Compound; Symmetry; Method; Atomic volume [Å^3/atom]
Al3GaTe4; I-42m; GGA-PBEsol; 25.9